Compound & Space group & System & Theory & Result \\
\hline
hexagonal tantalum phosphide (TaP) & P-6m2, #187 & - & PET-OMat-S (machine-learned potential) & volume 15.9 Å³ per atom \\
rhombohedral Al4C3 & - & +0.5% biaxial strain in the (0001) plane & PBEsol on HSE06 bands with spin–orbit coupling & isotropically averaged electron mobility μe at room temperature 212.2 cm²/(V s); mean electron mobility in the plane of strain at room temperature 272.6 cm²/(V s); μe,⊥(300 K) along the strain-plane normal 91.37 cm²/(V s); p-type carrier mobility at room temperature (orientational average) 22.14 cm²/(V s); average μh in the strain plane at room temperature 27.50 cm²/(V s); mobility of holes along the normal to the strained plane at room temperature 11.40 cm²/(V s) \\